{"compound": "low-density a-InGaZnO4 (ρ = 5.24 g/cm³)", "system": "In atom (with a share of the trapped electrons; neighbours O at 2.12, 2.20, 2.30 and 2.44 Å; nearest metal Zn at 2.60 Å; 1.69 Å from the defect) at an O vacancy (charge 0; the missing O was bonded to 1 In, 1 Ga and 1 Zn; nearest metals Zn at 1.7 Å, In at 1.7 Å, Ga at 2.8 Å, In at 3.1 Å and Ga at 3.3 Å)", "method": "HSE06 ΔSCF on r²SCAN geometries", "remark": "not checked against measurements; a learned potential made the glass", "core-level In 3d binding-energy shift (relative to its element's mean in the defect-free film) [eV]": -0.42}
{"compound": "MgCp2 adsorbed on α-quartz SiO2(0001) with 9.7 geminal silanols per nm²", "system": "associative (non-dissociative) adsorption at 0.70 nm⁻²", "method": "rev-vdW-DF2//r²SCAN+rVV10", "remark": "the same calculation in r2SCAN+rVV10 missed its lab check", "adsorption energy (negative if bound) [eV]": -0.38}